{"formula": "Cs2HgTcCl6", "sg": "R-3m", "xc": "r²SCAN+rVV10", "Tc–Cl nearest-neighbor distance [Å]": 2.37, "Hg–Cl nearest-neighbor distance [Å]": 3.39, "Cs–Cl nearest-neighbor distance [Å]": 3.56}